Computed values

[HSE06 on r2SCAN geometries] a-In–Ga–Zn–O with cation ratio In:Ga:Zn = 2:1:1, Ga atom (with a share of the trapped electrons; neighbours O at 1.85, 1.89 and 2.00 Å; nearest metal Ga at 2.56 Å; 1.57 Å from the defect) at an O vacancy (charge 0; the missing O was bonded to 1 In, 2 Ga and 1 Zn; nearest metals Ga at 1.6 Å, Ga at 1.6 Å, In at 2.2 Å, Zn at 2.4 Å and In at 3.7 Å) (remark: such values missed their lab check; a learned potential made the glass): ⁷¹Ga quadrupolar coupling constant C_Q = -20.1 MHz, EFG tensor asymmetry = 0.86
[rev-vdW-DF2] (0001) face of bare ruthenium, ordered monolayer of the alcohol C10H5F17O (R-OH → RO* + ½ H2, R = 1H,1H,2H,2H-perfluorodecyl), 3.17 molecules per nm², 2 per cell: N_gauche in the tails = 0 per cell, average number of bonds to the surface = 3 per molecule, bond length ⟨r(O_mol–Ru_surf)⟩ = 2.16 Å
[r2SCAN] AlAs, substitutional Si on the Al site adjacent to a vacant Al site (Si_Al–Va_Al), charge -2, atom: As with 1 Si at 2.33 Å and 2 Al at 2.46 Å, 2.3 Å from the defect (remark: leaves out electrons in basins with no nucleus): ground-state q_Bader(As) = -1.35 e, shift in the QTAIM atomic charge of As from its value in the defect-free crystal = 0.64 e
[rev-vdW-DF2] Mo deposition via MoCl₅(g) + 5/6 Al(CH₃)₃(g) → Mo(s) + 5/6 AlCl₃(g) + 5/2 CH₃Cl(g) (remark: this method missed its lab check, putting depositions too far uphill): ΔE_rxn (electronic) = -1.39 eV, Gibbs free energy change at 200 °C for gaseous reactants and products each at 1 bar = -2.06 eV, Gibbs free energy change at 300 °C for gaseous reactants and products each at 1 bar = -2.20 eV, Gibbs free energy change at 400 °C for gaseous reactants and products each at 1 bar = -2.34 eV
[HSE06-D3(BJ)//r2SCAN+rVV10] H-covered 4H-SiC(11-20), reaction Cl(g) + H* → HCl(g) (abstraction by a radical) at a surface Si atom, 1.07 nm² cell (remark: r2SCAN+rVV10 missed its lab check on barriers; a barrierless path may exist; a lower path may exist; other bonds change too): activation energy from the start of the reaction path = 0.43 eV, ETS relative to separated reactants = -0.43 eV, activation energy of the reverse reaction starting from the adsorbed products = 0.63 eV, overall energy barrier including desorption (largest rise from any state to a later one) = 0.45 eV
[PBEsol] otherwise H-saturated Si(110) surface, band of the bend of SiH bonded to Ge and two Si (2 modes per cell) beside the reacting site before the step SiH4(g) → SiH3* + H* (at two bonded surface atoms (bare Ge and bare Ge)), 1.3 nm² cell (remark: not checked against measurements; rough, from few k-points): IR band intensity per simulation cell (sum over both field directions parallel to the surface) = 510 km/mol
[transition-state theory on PBEsol with r2SCAN+rVV10's prefactor] single indium atom on the (110) face of niobium (remark: the same calculation in r2SCAN+rVV10 missed its lab check on barriers; only a scale, as the barrier is under 3 kT): rate constant k_hop(400 °C) per path, easiest direction = 1e+11 s⁻¹
[LAK on r2SCAN geometries] amorphous Ga-Zn oxide (Ga:Zn = 1:5), O atom (bonded to 4 Zn; 2.87 Å from the defect) at interstitial H (charge -1; as H on metal; nearest metals Zn at 1.6 Å, Zn at 1.7 Å, Zn at 2.7 Å, Zn at 2.9 Å and Zn at 3.0 Å) (remark: such values missed their lab check; a learned potential made the glass; usually not the lowest form at this charge; includes a lasting rearrangement of the glass): ¹⁷O C_Q = -1.79 MHz
[r2SCAN] amorphous oxide of In and Ga in the atomic ratio 1:5, Ga atom (bonded to 6 O; to 5 O without the defect; 3.88 Å from the defect) at interstitial H (charge -1; as H on metal; nearest metals Ga at 1.6 Å, In at 2.1 Å, Ga at 3.0 Å, Ga at 3.0 Å and Ga at 3.3 Å) (remark: not checked against measurements; a learned potential made the glass; usually not the lowest form at this charge; without the cell's charged background, about 0.2 eV higher per unit of positive charge; with the core hole its sign may differ): initial-state contribution to the Ga 1s binding energy shift from the average over Ga atoms in the defect-free film = -0.55 eV, initial-state contribution to the Ga 1s binding energy shift, referenced to the same atom with no defect present = -0.51 eV
[r2SCAN with semicore states] amorphous In-Ga-Zn oxide (In:Ga:Zn = 1:3:6), O atom (bonded to 1 In, 1 Ga and 1 Zn at 1.84 to 2.16 Å), defect-free, quenched sample 7 (remark: such values missed their lab check; a learned potential made the glass): ¹⁷O C_Q = 5.14 MHz
[HSE06] ordered Ga₀.₇₅Al₀.₂₅P (#215), substitutional Na on the Ga site (Na_Ga), an ordered alloy: shortest Na–P separation, defect charge 0 = 2.62 Å, sodium displacement from the lattice site in the 0 charge state = 0.29 Å, shortest Na–P separation, defect charge -1 = 2.58 Å, sodium displacement from the lattice site in the -1 charge state = 0.20 Å, shortest Na–P separation, defect charge -2 = 2.56 Å, sodium displacement from the lattice site in the -2 charge state = 0.02 Å
[r2SCAN] luzonite Ga₀.₇₅Al₀.₂₅As, substitutional Ge on the Ga site (Ge_Ga), an ordered alloy: Bader charge on Ge for defect charge state q = +1 = 0.55 e
[RPBE//rev-vdW-DF2] reaction Ru(chd)(CO)3* → Ru(CO)3* + chd* on Al-terminated RuAl(100) precovered with 1.9 CH3CH(CH2)CH3 per nm², 1.61 nm² cell, chd: 1,3-cyclohexadiene (remark: a lower path may have been missed; any barrier to entering the layer is left out; DFT didn't follow the whole path): saddle-point energy with respect to the gaseous reactant = 1.15 eV
[PBE0-D3(BJ)//ωB97X-D3(BJ)] gas-phase dissociative ionization e⁻ + VO(OEt)3 → V(OEt)3 + O⁺ + 2 e⁻ (remark: not checked against measurements): thermochemical onset at 0 K = 19.74 eV
[HSE06] monoclinic HfO₂, substitutional S on the O site adjacent to substitutional Sc on the Hf site (S_O–Sc_Hf), charge 0, spin 1/2, on the O site with 3 Hf at a mean 2.08 Å, about C1 symmetry, nucleus: O with 3 Hf at 2.07 to 2.13 Å, 2.62 Å from the atom with the most spin (remark: this charge is never the stable one): ¹⁷O A-tensor eigenvalue of smallest magnitude = -1.23 MHz, oxygen-17 hyperfine interaction tensor eigenvalue with the middle absolute value = -1.42 MHz, largest-magnitude principal value of the ¹⁷O hyperfine tensor = -12.9 MHz, core contribution to the ¹⁷O Fermi contact term = 2.97 MHz
[HISS] monoclinic ZrO2 (P21/c), Zn on Zr's site, net spin 0 μB at charge 0 and 1 μB at charge -1 (remark: one charge is never the lowest (negative U)): mass-weighted displacement ΔQ between charge states 0 and -1 = 4.49 amu^½ Å, largest atom displacement on changing charge state, 0/-1 = 0.77 Å
[PBEsol on r2SCAN geometries] excess In atom in non-crystalline Zr₄₁Si₁₁N₄₈, relaxed from the largest voids, mean over sites (remark: not checked against measurements; a learned potential made the glass; the glass settled further at some sites): insertion energy relative to bulk In = 1.19 eV
[HSE06 ΔSCF on r2SCAN+rVV10 geometries] clean GaN(101̄0) slab, C atom (in C3H7O; bonded to 3 H and C; C-C 1.53 Å) of reacted iPrOH (split into C3H7O (on Ga) and H (on N)), coverage 1.01 per nm² (remark: not checked against measurements; other products may be lower): C 1s BE shift relative to C bonded to 3 H and C in isolated gas-phase IPA, 2-atom average = -1.34 eV
[TASK on r2SCAN geometries] ZnTe (F-43m) with Li on 6.25% of the Zn sites (1.1×10²¹ cm⁻³), periodic array of neutral dopants, at the undoped r2SCAN+rVV10 lattice, no spin-orbit coupling (remark: not checked against measurements): penetration of the Fermi level into the valence band = 0.239 eV, E_CBM − EF = 2.955 eV
[PBEsol ΔSCF on r2SCAN+rVV10 geometries] pristine CoSi₂(111) terminated by a complete Si–Co–Si triple layer, Hf atom (in HfI3; bonded to 3 I, and to 4 Si and 3 Co of the surface) of reacted HfI4 (split into HfI3 (on Co and Si) and I (on Co and Si)), coverage 0.91 per nm² (remark: its lab check passed, but had no case like this; its calibration, in a metal, may not carry over; other products may be lower; less sure for a transition metal in a compound): Hf 4f7/2 BE (vs. EF, one-point calibration to experiment) = 15.28 eV
[HSE06] Ge, substitutional Al adjacent to substitutional S (Al_Ge–S_Ge), at the measured lattice, charge 0, spin 1/2, about C3v symmetry, nucleus: Ge with 3 Ge at 2.45 to 2.46 Å and 1 S at 2.51 Å, with the most spin, mean of 3 alike (remark: the cell is far too small for this state; sensitive to the k-mesh): net spin within the atom's Voronoi cell = 0.130 electrons, l = 0 projected spin population in the atom's PAW sphere = 0.015 electrons, PAW-sphere p spin population of the atom = 0.059 electrons
[rev-vdW-DF2] CH₃O-covered Al/Cu-terminated η2-CuAl(001) surface (axes b < c < a), 1.23 nm² cell (remark: not checked against measurements; the surface itself rearranges; may be far too high, as forms that rebuild the surface were set aside): average formation energy ΔE_form per adsorbed species at 8.9 adsorbates/nm², with gaseous CH₄, H₂O and H₂ as references = -0.12 eV, average formation energy ΔE_form per adsorbed species at 9.7 adsorbates/nm², with gaseous CH₄, H₂O and H₂ as references = 0.05 eV
[PBEsol] alpha-cristobalite SiO₂ (101) surface carrying 4.9 × 10¹⁴ single silanols/cm², band of the B-O stretch of O bonded to B and Hf (mixed with the B-O stretch of OH bonded to B and Hf; B-O stretch of O bonded to B and Si; one mode per cell) at the reacting site after the step B-O-H* + HfCl4 → B-O-HfCl3* + HCl (earlier: BCl3 binds at O-H and loses Cl as HCl, then H2O replaces the grafted group's Cl with OH, releasing HCl (twice)), 1.6 nm² cell (remark: not checked against measurements; the product may have lower forms): absolute IR intensity A per cell (E-field perpendicular to the surface) = 47 km/mol
[PBEsol on r2SCAN geometries] B substituting for Hf in amorphous Hf₄₁Si₁₁N₄₈, mean over sites (remark: not checked against measurements; a learned potential made the glass; sites were chosen for an easy hop of the host's atom): vacancy exchange barrier with a neighboring Hf vacancy = 1.34 eV
[RPBE at r2SCAN's lattice] GaAs, substitutional C on the As site adjacent to antisite Ga on the As sublattice (C_As–Ga_As), charge -1, Cs symmetry, local vibrational mode: the 3rd highest of 3 (remark: the structure may be metastable in r2SCAN; may depend on the cell's size and k-points): ω_harm = 556 cm-1
[ωB97M-V//ωB97X-D3(BJ)] the gas-phase dissociation ScH(NEtMe)2 → ScH(NEtMe) + NEtMe (remark: not checked against measurements): ΔE_diss(0 K) = 3.76 eV
[PBEsol on HSE06 geometries] alpha-Al2O3 (R-3c), Cl on O's site next to Ge on Al's site, charge -1, spin 1/2, about C1 symmetry, nucleus: Al with 5 O at 1.80 to 1.99 Å and 1 Cl at 2.12 Å, 4.4 Å from the atom with the most spin (remark: the isotropic part lacks core polarization): ²⁷Al Fermi contact coupling A_iso = 17.5 MHz, ²⁷Al anisotropic hyperfine constant b (A∥ = a + 2b) = 1.22 MHz
[binary-encounter-Bethe (BEB) theory on G0W0 levels//ωB97X-D3(BJ)] gaseous Ti(NCO)4, name: tetrakis(isocyanato)titanium (remark: not checked against measurements): electron-impact ionization rate constant (Maxwellian EEDF, Te = 2 eV) = 2.4e-16 m³/s, electron-impact ionization rate constant (Maxwellian EEDF, Te = 3 eV) = 2.5e-15 m³/s, electron-impact ionization rate constant (Maxwellian EEDF, Te = 5 eV) = 1.9e-14 m³/s, electron-impact ionization rate constant (Maxwellian EEDF, Te = 10 eV) = 1.2e-13 m³/s
[CCSD(T)//ωB97X-D3(BJ)] gas-phase dissociative electron attachment e⁻ + TeH(NEt2) → Te(NEt2) + H⁻ (remark: not checked against measurements): thermochemical onset at 0 K = 1.78 eV
[HISS] O vacancy with added 2 F near the interface of amorphous Al2O3 on SnO(001), 2.7 Å into the SnO from interface 1 (remark: one site in one model; its depth differs with its charge; not checked against measurements): binding energy against dissociation into 2 free F atoms (positive = bound), with charge 0 conserved = 10.28 eV
[ωB97M-V/SMD//B3LYP-D4] the aqueous oxidation of the Ge-H bond of GeH(SiH3)2-H (a cluster model of SiGe) by H2O2 with NH3, 3 further explicit waters, etchant at 1 mol/L, its parts already together, one-step oxidation (remark: this method missed its lab check): ΔE_elec of the reactant complex vs. separated reactants = -25.1 kJ mol⁻¹, electronic energy of the post-reaction complex with respect to the separated reactants = -382.1 kJ mol⁻¹
[r2SCAN + one-dimensional multiphonon theory with HSE06 coupling] bixbyite In2O3 (Ia-3), Mo on In's site next to a vacancy of In, on the In site with 6 O neighbours at a mean 2.18 Å and the In site with 6 O neighbours at a mean 2.19 Å, net spin 1 μB at charge +1 and 0 μB at charge 0 (remark: one charge is never the lowest (negative U); other routes probably dominate; such values missed their lab check badly, and real capture can be far faster): σn(T = 300 K) for direct multiphonon capture of an electron at a defect of charge +1 = 9.7e-15 cm²